epitaxial Ru film lattice-matched in plane to the bare TaC(100) substrate, 3-monolayer film by r²SCAN+rVV10 → work function 4.24 eV, shortest adlayer–C(substrate) interatomic distance, first adlayer 1.99 Å, average Bader charge of the first-layer atoms -0.14 e, surface-layer spin moment per atom, magnitude, from Hirshfeld analysis 0.85 Bohr magnetons, d-band center of the top layer relative to the Fermi level -1.41 eV
pristine monoclinic ZrO$_{2}$($\bar{1}$11), Cl atom (bonded to 2 Zr of the surface) of the adsorbed product of the step HfCl4 → HfCl3* + Cl*, adsorption density 0.75 nm⁻² by r²SCAN on r²SCAN+rVV10 geometries (remark: the product may have lower forms) → initial-state Bader charge of Cl (no core hole) -0.69 e, Q$_{Bader}$ of Cl (final state, incl. core-hole charge) 0.02 e, change in adsorbate Bader electron population from the ground state to the core-hole state (overestimates electron transfer) 0.23
amorphous HfO$_{2}$ surface with an F coverage of 6.7 nm⁻², ligand transfer F* + BCl3 → Cl* + BFCl2, which hands Cl to a top Hf atom (originally bonded to 5 F and 1 O), 1.19 nm² surface cell by rev-vdW-DF2//r²SCAN+rVV10 (remark: r2SCAN+rVV10 missed its lab check on barriers; a higher saddle may lie on the way; a lower path may exist; much of the barrier may be the way back from a partly reacted state; one patch of a glass that a learned potential made; the barrier may be largely the molecule's release from another site; the surface is metastable, as it has a lower form) → activation energy from the adsorbed state 1.06 eV, apparent activation barrier relative to the separated reactants 0.00 eV, reverse barrier from the adsorbed products 0.56 eV
6-layer stack of BN in Ab Bc Ca Ab Bc Ca stacking, sites labeled bottom to top, uppercase for anions and lowercase for cations by r²SCAN+rVV10 (remark: not checked against measurements) → interlayer binding energy per interface 21.69 meV Å⁻²
single-layer GeS with the SnS-type structure, +4% zigzag strain, transverse lattice parameter fixed, optimized from a polar starting geometry by r²SCAN+rVV10 (remark: not checked against measurements) → 2D normal stress along the armchair axis (tension positive, compression negative) 0.69 N/m, zigzag 2D stress σ$_{zig}$ (positive = tensile) 1.82 N/m
Ge–Si bond cleavage by aqueous OH⁻ in Ge(OSiH$_{3}$)$_{3}$-SiH$_{3}$ (a cluster model of SiGe beneath its native oxide), 1 M etchant, 3 more waters treated explicitly, associative channel by r²SCAN-D4/SMD//B3LYP-D4 (remark: this method missed its lab check; in ωB97M-V/SMD it lies below a neighboring minimum, so is no barrier from that side) → Gibbs free energy of the first transition state (Ge-O bond formation and H transfer) relative to the separated reactants at 25 °C 28.5 kJ/mol
indium zinc oxide (amorphous, 1 In per 3 Zn), O atom (neighbours Zn at 1.98 Å (which has 4 O), Zn at 2.06 Å (5 O), Zn at 2.08 Å (4 O), In at 2.36 Å (4 O); 2.64 Å from the defect) at an O vacancy (charge +1; the missing O was bonded to 1 In and 3 Zn; nearest metals In at 1.9 Å, Zn at 2.0 Å, Zn at 2.1 Å, Zn at 2.3 Å and Zn at 3.4 Å) by LAK on r²SCAN geometries (remark: not checked against measurements; a learned potential made the glass; it may ionize in a larger cell; this form is never the stable one in HSE06) → ¹⁷O a$_{iso}$ -61.7 MHz, principal value of A(¹⁷O) with the smallest magnitude -50.3 MHz, principal value of A(¹⁷O) with the second-largest magnitude -50.4 MHz, ¹⁷O hyperfine principal value (largest in magnitude) -84.3 MHz
TiI4 on clean CoSi2(111) with a Si-Co-Si trilayer termination, coverage 0.91 × 10¹⁴ cm⁻², molecular state by r²SCAN+rVV10 (remark: partly dissociated, with a bond stretched by over 18%; at best metastable, as a reacted form is lower in r2SCAN+rVV10) → shortest bond from adsorbate Ti to surface Si 2.81 Å, shortest bond from adsorbate I to surface Si 2.74 Å, shortest bond from adsorbate I to surface Co 2.67 Å, shortest bond from adsorbate Ti to surface Co 2.39 Å, largest adsorption-induced change in I-Ti bond length 0.570 Å
diffusion of the Al vacancy along the Σ9 (221)[1-10] symmetric tilt grain boundary in CsCl-type RuAl by DFT (r2SCAN) (remark: not checked against measurements) → migration activation energy E$_{a}$,m parallel to [1$\bar{1}$0] 1.62 eV, migration activation energy E$_{a}$,m parallel to [11$\bar{4}$] 2.38 eV
β-Si3N4 (P63/m), Al on Si's site next to interstitial O, charge +1, spin 1, about C1 symmetry, nucleus: Si with 4 N at 1.71 to 1.78 Å, 1.78 Å from the atom with the most spin by hybrid DFT (HSE06) (remark: the isotropic part lacks core polarization) → smallest-magnitude principal value of the ²⁹Si hyperfine tensor 11.4 MHz, median-magnitude eigenvalue of A(²⁹Si) 11.9 MHz, ²⁹Si HF tensor principal value A$_{ii}$ (largest in magnitude) 12.1 MHz
H interstitial near the m-HfO$_{2}$(001)/a-SiO$_{2}$ interface, d = 0.9 Å from interface 1 into a-SiO$_{2}$, bonding: 1 O (q = +1), 1 Si (q = -1) by hybrid DFT (HSE06) (remark: one site in one model; the H stays a proton, with its electrons on the stack's own atoms; this method missed its lab check) → isotropic 29Si hyperfine parameter at the most spin-polarized atom in charge state 0 -773.0 MHz
SiH$_{3}$Cl adspecies on the Si termination of C54 TiSi$_{2}$(111) by r²SCAN+rVV10//rev-vdW-DF2 (remark: the same calculation in rev-vdW-DF2 missed its lab check; a pose with a barely broken bond is lower; some starts fell apart, so it may be short-lived) → E$_{ads}$ (negative if bound) -0.28 eV, reaction energy to form it from the gases SiH$_{4}$, HCl and H$_{2}$ -1.07 eV
second transition state in the aqueous oxidation of the Ge-Si bond of Ge(SiH3)F2-SiH3 (a cluster model of SiGe) by HO2⁻, 3 further explicit waters, etchant at 1 mol/L, multistep oxidation; at this point: Si-O forms, Ge-Si breaks and Ge-O breaks by ωB97M-V/SMD//B3LYP-D4 → bond order (Wiberg) of the Ge–Si linkage to the departing fragment 0.83, q$_{IAO}$(central Ge) 0.91 e, partial charge on the leaving silicon from intrinsic atomic orbital analysis 0.53 e
Ti + Ga system (two neutral atoms in free space), lowest-lying state found, taken as positive with the positive pole at Ga by scalar-relativistic r²SCAN → electric dipole moment μ(r = 0.25 Å) -0.24 D, electric dipole moment μ(r = 0.3 Å) -0.58 D, electric dipole moment μ(r = 0.35 Å) -1.83 D, electric dipole moment μ(r = 0.4 Å) -3.71 D, electric dipole moment μ(r = 0.45 Å) -2.41 D, electric dipole moment μ(r = 0.5 Å) -3.49 D
gaseous ZrCl2(OH)⁻, singlet, anion of: dichloro(hydroxo)zirconium by ωB97X-D3(BJ) → center-to-ligand Zr-Cl separation 2.411 Å, d(Zr–O) 1.968 Å, angle between two Zr–Cl bonds 127 degrees, minimum bond angle θ(Cl–Zr–O) 116 degrees, largest angle subtended at Zr by Cl and O 117 degrees
NaTaO$_{3}$ with the perovskite structure, (001) film at -3% biaxial strain, space group Pna21 by DFT (PBEsol) (remark: not checked against measurements) → lowest Γ-point optical phonon frequency (20-atom cell, no LO-TO splitting) 65 cm⁻¹, highest Γ-point optical phonon frequency (20-atom cell, without LO-TO splitting) 963 cm⁻¹